Calculated properties

| crystal | case | functional | remark | activation barrier (from the adsorbed state) [eV] | transition-state energy (relative to the separated reactants) [eV] | reverse barrier [eV] |
|---|---|---|---|---|---|---|
| single-silanol-terminated (101) surface of α-cristobalite SiO₂ with a hydroxyl density of 4.9 nm⁻² | etch step (*O)3SiF + H2O(g) → (*O)2SiF(OH) + *OH (H2O breaking the Si-O back bond; biaxially strained by -4%), A_cell = 1.50 nm² | rev-vdW-DF2//r2SCAN+rVV10 | r2SCAN+rVV10 missed its lab check on barriers | 1.72 | 1.06 | 1.37 |